DFT results

## Fm-3m ScSe(100) on I4/m Ba2CaWO6(110)
r2SCAN+rVV10 with HSE06 band edges results
remark: this method failed a lab check: a barrier's change between two metals on one substrate
electron barrier: 0.251 eV
hole barrier: 3.99 eV

## Fm-3m Au(100) on top of Pm-3m KZnF₃(100)
r2SCAN+rVV10 with HSE06 band edges results
remark: this method failed a lab check: a barrier's change between two metals on one substrate
electron barrier: 3.17 eV
hole barrier: 3.21 eV